Calculated properties

Compound; Symmetry; System; Functional; Remark; Result
Sn2Mn2Cu; P2/c, #13; Sb_Sn (6-fold site), 1 in 12; HSE06; -; "DOS near EF (about ±0.4 eV) 0.320 states/eV per atom; spin polarization around the Fermi energy -10.19 %; total magnetization of the cell 44.66 Bohr magnetons; maximum site-projected spin moment 4.017 Bohr magnetons"
AuNb2C; R-3m, #166; Nb_i⁰, 28-atom cell; r²SCAN; -; DOS near EF (about ±0.4 eV) 0.480 states/eV per atom
Zr6N; C2/m, #12; -; r²SCAN; -; DOS near EF (about ±0.4 eV) 0.817 states/eV per atom
Hf2YCa3As6; C2/m, #12; -; HSE06; -; DOS near EF (about ±0.4 eV) 0.223 states/eV per atom
Pd2Ca4N; I4/mmm, #139; F_N, 1 in 5; HSE12s; -; DOS near EF (about ±0.4 eV) 0.401 states/eV per atom
SrCu3O4; Pm-3n; -; vdW-DF-cx; -; DOS near EF (about ±0.4 eV) 0.421 states/eV per atom
GaCr8Ta3; P3m1, #156; V_Ta⁰ (next to 12 Cr, 3 Ga and 1 Ta), 36-atom cell; BLYP; -; DOS near EF (about ±0.4 eV) 0.981 states/eV per atom
ZnAuNi2; P4/mmm, #123; -; PBEsol; -; "DOS near EF (about ±0.4 eV) 1.012 states/eV per atom; spin polarization around the Fermi energy -27.20 %; maximum site-projected spin moment 0.262 Bohr magnetons"
Pt9CuZn2; P4/mmm; Li substituting for Zn, 1 in 8; PBEsol; -; DOS near EF (about ±0.4 eV) 0.749 states/eV per atom
ordered Pd2ZnSn0.5Ge0.5; P4/mmm, #123; -; HSE06; -; DOS near EF (about ±0.4 eV) 0.309 states/eV per atom
Hf2V3Rh; R-3m; Y substituting for Hf, 1 in 8; PBEsol; doubtful: the average over energy may be far from the value at the Fermi level itself, and can even change the other way; DOS near EF (about ±0.4 eV) 1.006 states/eV per atom
epsilon-TaN; P-62m, #189; Ir_Ta (6-fold site), 1 in 18; r²SCAN; -; DOS near EF (about ±0.4 eV) 0.133 states/eV per atom
Pt9Hf2Sb; P4/mmm, #123; V_Pt⁰ (site 2 of 4), 24-atom cell; v2-sregTM; -; DOS near EF (about ±0.4 eV) 0.402 states/eV per atom
Nb3Si2; P4/mbm, #127; Na_Si, 1 in 12; HSE06; -; DOS near EF (about ±0.4 eV) 0.397 states/eV per atom
Hf4AuC2S; P-6m2; -; HSE06; -; DOS near EF (about ±0.4 eV) 0.373 states/eV per atom
TaAu2Cu; P4/mmm; neutral O interstitial, 32-atom cell; PBEsol; -; DOS near EF (about ±0.4 eV) 0.543 states/eV per atom
Y6GeP2Se3; P-1, #2; -; BEEF-vdW; -; DOS near EF (about ±0.4 eV) 0.295 states/eV per atom
ordered Ba0.25Ca0.25Sr0.5Cd; Pm, #6; -; SOGGA11; -; DOS near EF (about ±0.4 eV) 0.848 states/eV per atom
Ta5CN4; P-6m2, #187; W_Ta (site 3 of 3), 20% W; HISS; -; DOS near EF (about ±0.4 eV) 0.184 states/eV per atom
anti-ThCr2Si2-type BiLa2O2; -; Pd_Bi, 1 in 5; r2SCAN+D3(BJ)+SOC; -; DOS near EF (about ±0.4 eV) 0.194 states/eV per atom
GaFe3Si2; P6/mmm, #191; Co_Fe, 5.56% Co; HSE06; -; "DOS near EF (about ±0.4 eV) 0.231 states/eV per atom; spin polarization around the Fermi energy -26.72 %; total magnetization of the cell 36.26 Bohr magnetons; maximum site-projected spin moment 2.419 Bohr magnetons"
Fe2CoGaC; P2/m; Zn substituting for Ga, 1 in 6; HSE12s; -; "DOS near EF (about ±0.4 eV) 0.194 states/eV per atom; spin polarization around the Fermi energy -21.07 %; total magnetization of the cell 48.83 Bohr magnetons; maximum site-projected spin moment 3.234 Bohr magnetons"
Ni8Fe3Mn; F222, #22; Mo_Fe (next to 12 Ni), 1 in 9; r2SCAN+rVV10; -; "DOS near EF (about ±0.4 eV) 0.704 states/eV per atom; spin polarization around the Fermi energy -49.68 %; total magnetization of the cell 49.87 Bohr magnetons; maximum site-projected spin moment 3.599 Bohr magnetons"
ZrPt3TeSe7; P3m1, #156; -; r2SCAN+D3(BJ); doubtful: the average over energy may be far from the value at the Fermi level itself, and can even change the other way; DOS near EF (about ±0.4 eV) 0.214 states/eV per atom